Simulation summary

With r²SCAN+rVV10, we obtain for the etch step (*Si)SiF3 + HCl(g) → *SiH + SiClF3(g) (HCl breaking the last Si-Si back bond; once the site has reacted with 2 F2) on F-terminated Si(111) (one F per surface Si atom) (1.15 nm² surface cell) (remark: an adsorbed atom starts beneath the surface; may include the relief of strain in an etched pit; other bonds change too; the product probably lies well above its usual form) a ZPE(separated products) − ZPE(separated reactants) of 0.06 eV. With r²SCAN+rVV10, we obtain for the etch step (*N)2SiF2 + H2O(g) → (*N)SiF2(OH) + *NH (H2O breaking the Si-N back bond; once the site has reacted with 1 HF; the site also has a dative bond to *NH) on a-Si3N4 with 4.3 NH2/nm² and 4.3 NH/nm² (at the Si that starts bonded to F at 1.64, F at 1.68, N at 1.86, N at 1.96 and N at 1.97 Å, whose 1.96 Å bond breaks, 1.16 nm² cell) (remark: its edge-sharing tetrahedra may be unusually reactive; one patch of a glass that a learned potential made; one site of one small amorphous model; other bonds change too; the surface is metastable, as it has a lower form) a ΔE_ZPE for forming the product from the separated reactants of 0.15 eV. Calculations on the etch step (*Ge)(*Si)GeCl2 + Cl2(g) → (*Ge)GeCl3 + *SiCl (Cl2 breaking the Ge-Si back bond; once the site has reacted with 1 Cl2) on Si0.5Ge0.5(100)-(2×1), with one Cl on each dimer atom (at the Ge that starts bonded to Cl at 2.18, Cl at 2.27, Si at 2.44 and Ge at 2.52 Å, whose 2.44 Å bond breaks, 1.22 nm² cell) with r²SCAN+rVV10 (remark: includes the strain of a crowded layer; one random arrangement of the alloy) yield a ΔE_ZPE for forming the product from the separated reactants of 0.05 eV. With r²SCAN+rVV10, we obtain for the reaction O-H* + (O)2AlEt* → (O)3Al* + C2H6 (later ligand exchange; following O-H* + AlEt3 → O-AlEt2* + C2H6 and then O-H* + O-AlEt2* → (O)2AlEt* + C2H6; the grafted Al is bonded to two O of the surface) on a-SiO2 with 4.1 OH/nm² (1.45 nm² surface cell) (remark: may be largely strain; one patch of a glass that a learned potential made) a ZPE(separated products) − ZPE(initial state) of -0.01 eV. Calculations on the reaction O-H* + O-SiH3* → (O)2SiH2* + H2 (later ligand exchange; following O-H* + SiH3(NiPr2) → O-SiH3* + HNiPr2; the grafted Si is bonded to one O of the surface) on a-InGaZnO4 with 6.9 OH/nm² (1.16 nm² surface cell) with r²SCAN+rVV10 (remark: may be largely strain; one patch of a glass that a learned potential made) yield a ZPE(separated products) − ZPE(initial state) of -0.18 eV. Calculations on the reaction Hf-O + H2 → Hf-H + H-O of one molecule with one Hf-O bond in a-HfO2 (one typical reaction site, bond length 2 Å, first shell of the attacked Hf: 5 O, of the leaving O: 4 Hf at 102°, 108° and 123° to the bond) with r²SCAN+rVV10 (remark: a learned potential made the glass; other bonds change too; the attacked bond doesn't fully break) yield a zero-point energy correction to the reaction energy (relative to the free gas and the empty glass) of 0.29 eV. Calculations on the reaction SiH2(g) + H* → SiH3* (insertion in a surface bond) at a surface Ge atom on H-terminated Ge(001)-(2×1) (2.56 nm² surface cell) with r²SCAN+rVV10 (remark: a structure isn't fully relaxed) yield a difference in zero-point energy between the product and the separated reactants (product minus reactants) of 0.16 eV. Calculations on the reaction La-O + H2O → La-OH + H-O of one molecule with one La-O bond in a-La2Si2O7 (for cleavage of one typical La–O bond of length 2.64 Å, La center bound to 8 O, departing O bound to 1 Si and 3 La, angles at O of 94°, 98° and 113° to the bond) with r²SCAN+rVV10 (remark: a learned potential made the glass; other bonds change too; the attacked bond doesn't fully break) yield a zero-point energy correction to the reaction energy (relative to the free gas and the empty glass) of 0.07 eV. With r²SCAN+rVV10, we obtain for the reaction Zr-O + HCl → Zr-Cl + H-O of one molecule with one Zr-O bond in a-ZrO2 (bond selected as typical, Zr–O distance 2.05 Å, first shell of 7 O for the attacked Zr and 3 Zr for the leaving O, Zr–O–Zr angles involving the bond 98°, 140°) (remark: a learned potential made the glass; other bonds change too; the molecule falls apart with no barrier; the attacked bond doesn't fully break; includes a lasting rearrangement of the glass) a zero-point energy correction to the reaction energy (relative to the free gas and the empty glass) of 0.17 eV. With r²SCAN+rVV10, we obtain for the ligand transfer O* + CCl4 → O-CCl3* + Cl*, which hands Cl to a top Al atom (originally bonded to 3 O) on clean α-Al2O3(0001) (1.37 nm² surface cell) (remark: other bonds change too) a reaction ZPE change, ΔZPE_rxn (product minus separated reactants) of 0.03 eV. With r²SCAN+rVV10, we obtain for the etch step HF(g) → F (on 3 Y) + H (on 1 O) (HF splitting its H-F bond, starting over Y and O) on fluorinated (111) surface of bixbyite Y2O3 bearing 3.1 bridging fluorine atoms per square nanometer (1.94 nm² surface cell) a ΔE_ZPE for forming the product from the separated reactants of 0.09 eV. With r²SCAN+rVV10, we obtain for the reaction Hf-O + HF → Hf-F + H-O of one molecule with one Hf-O bond in a-Hf2Si2O5N2 (for one 2.02 Å Hf–O bond chosen for its low-energy transition state, attacked Hf coordinated by 6 O, leaving O by 2 Hf, Hf–O–Hf angle 104°) (remark: a learned potential made the glass; other bonds change too; the molecule falls apart with no barrier; the attacked bond doesn't fully break; includes a lasting rearrangement of the glass) a zero-point energy correction to the reaction energy (relative to the free gas and the empty glass) of 0.10 eV. With r²SCAN+rVV10, we obtain for the etch step *MoF2 + *F → MoF3(g) (the Mo is an adatom, and takes F from the terrace) on (110) surface of molybdenum carrying 3.6 F per nm² on the terrace (1.12 nm² surface cell) (remark: the open-shell product is less sure) a zero-point contribution to ΔE_rxn to the separated products of -0.04 eV. Calculations on the reaction Al-O + H2O → Al-OH + H-O of one molecule with one Al-O bond in a-HfAl2O5 (local environment of one typical 1.77 Å bond: 4 O around the attacked Al, 2 Al and 1 Hf around the leaving O, whose remaining bonds make 113° and 142° with that bond) with r²SCAN+rVV10 (remark: a learned potential made the glass; other bonds change too; the attacked bond doesn't fully break) yield a zero-point energy correction to the reaction energy (relative to the free gas and the empty glass) of 0.12 eV. With r²SCAN+rVV10, we obtain for the etch step *NbO + *Cl → NbOCl(g) (the Nb is an adatom, and takes Cl from the terrace) on (110) surface of niobium carrying 3.3 Cl per nm² on the terrace (1.23 nm² surface cell) (remark: the open-shell product is less sure) a zero-point contribution to ΔE_rxn to the separated products of -0.04 eV. Calculations on the etch step HBr(g) → Br (on 1 Zn) + H (on 1 O) (HBr splitting its H-Br bond, starting over Zn and O) on adsorbate-free wurtzite-type ZnO(10-10) (1.34 nm² surface cell) with r²SCAN+rVV10 yield a ΔE_ZPE for forming the product from the separated reactants of 0.16 eV.